formula; space group; system; method; result
Mo5La; P4/mmm; -; DFT (r2SCAN); density of states within about 0.2 eV of the Fermi level 0.958 states/eV per atom
Ba2IrAgC; P4/mmm; -; hybrid DFT (HSE06); density of states within about 0.2 eV of the Fermi level 0.411 states/eV per atom
Al2Ni3ZnTi2; P-4m2; -; DFT (PBEsol); "density of states within about 0.2 eV of the Fermi level 0.561 states/eV per atom; shear modulus (Hill average) 65.99 GPa; Young's modulus (Hill average) 174.5 GPa; elastic constant C11 280.3 GPa; elastic constant C12 73.38 GPa; elastic constant C13 138.6 GPa"
MoZr2TaP4; Pmm2; in the TaNb2MoP4 lattice; hybrid DFT (HSE06); density of states within about 0.2 eV of the Fermi level 0.382 states/eV per atom
W3Ta2Zr; P4/mmm; in the ZrTa2Nb3 lattice; MS1; density of states within about 0.2 eV of the Fermi level 1.036 states/eV per atom
YRhPt; Imma; -; DFT (LDA); density of states within about 0.2 eV of the Fermi level 0.832 states/eV per atom
TaCo2As2; P-3m1; -; DFT (PBEsol); "density of states within about 0.2 eV of the Fermi level 0.639 states/eV per atom; shear modulus (Hill average) 62.29 GPa; Young's modulus (Hill average) 168.8 GPa; elastic constant C11 281.0 GPa; elastic constant C12 151.8 GPa; elastic constant C13 149.4 GPa"
AuV; Pmma; -; optPBE-vdW; "density of states within about 0.2 eV of the Fermi level 1.119 states/eV per atom; mean Fermi velocity 2.490 10⁵ m/s"
ZrMg3; P-6m2; -; DFT (PBEsol); "density of states within about 0.2 eV of the Fermi level 0.582 states/eV per atom; mean Fermi velocity 4.561 10⁵ m/s; Drude plasma energy (mean over directions) 4.715 eV; Drude plasma energy (in the basal plane) 4.996 eV; Drude plasma energy (along c) 4.095 eV; resistivity times mean free path, ρλ (mean over directions) 13.60 10⁻¹⁶ Ω m²"
Ga2Zn2Y; I4/mmm; -; hybrid DFT (HSE06); "density of states within about 0.2 eV of the Fermi level 0.175 states/eV per atom; shear modulus (Hill average) 47.66 GPa; Young's modulus (Hill average) 119.2 GPa; elastic constant C11 135.4 GPa; elastic constant C12 36.90 GPa; elastic constant C13 58.92 GPa"
BaGa; Cmcm; -; r²SCAN+SOC; "density of states within about 0.2 eV of the Fermi level 1.081 states/eV per atom; mean Fermi velocity 2.953 10⁵ m/s"
V2TaN; C2/m; -; DFT (r2SCAN); "density of states within about 0.2 eV of the Fermi level 0.505 states/eV per atom; mean Fermi velocity 3.463 10⁵ m/s"